Simulation summary

Within optB88-vdW//rev-vdW-DF2, chlorine loss from adsorbed SiHCl<sub>3</sub> (SiHCl<sub>3</sub>* → SiHCl<sub>2</sub>* + Cl*) on the Si-terminated C54-TiSi<sub>2</sub>(111) slab carrying 1.7 preadsorbed C<sub>6</sub>H<sub>6</sub>/nm² (slab cell with a surface area of 1.82 nm²) (remark: not checked against measurements; an adsorbed state may be short-lived) is found to have a reaction energy (each species adsorbed separately) of -0.64 eV. An O atom (neighbours Ga at 1.85 Å (which has 5 O), Ga at 1.92 Å (4 O), Ga at 1.96 Å (4 O); 2.35 Å from the defect) at an O vacancy holding one H (charge -1; as H on metal; the missing O was bonded to 3 Ga; nearest metals Ga at 1.5 Å, Ga at 1.7 Å, Ga at 2.0 Å, Ga at 3.1 Å and Ga at 3.3 Å) in amorphous Ga2O3 was studied in LAK on r2SCAN geometries (remark: such values missed their lab check; a learned potential made the glass; metals trap two of the electrons), where its quadrupole coupling C_Q of ¹⁷O equals 5.33 MHz and its field-gradient asymmetry η equals 0.44. Within LAK on r2SCAN geometries, a Ga atom (neighbours O at 1.90, 1.91, 1.95, 1.96 and 1.98 Å; nearest metal Ga at 2.81 Å; 2.91 Å from the defect) at an O vacancy holding one H (charge 0; as H on metal; the missing O was bonded to 3 Ga; nearest metals Ga at 1.5 Å, Ga at 2.9 Å, Ga at 3.1 Å, Ga at 3.2 Å and Ga at 3.3 Å) in amorphous Ga-Zn-O with Ga:Zn = 5:1 (remark: not checked against measurements; a learned potential made the glass; the isotropic part lacks core polarization; this form is never the stable one in HSE06) is found to have an isotropic ⁶⁹Ga hyperfine coupling of 88.0 MHz, a principal ⁶⁹Ga hyperfine value (smallest in size) of 84.0 MHz, a principal ⁶⁹Ga hyperfine value (middle in size) of 85.0 MHz and a principal ⁶⁹Ga hyperfine value (largest in size) of 96.0 MHz. Within LAK on r2SCAN geometries, an O atom (bonded to 4 In at 2.11 to 2.33 Å) in amorphous In-Zn oxide (In:Zn = 5:1) (defect-free, quenched sample 6) (remark: such values missed their lab check; a learned potential made the glass) is found to have a quadrupole coupling C_Q of ¹⁷O of 2.29 MHz.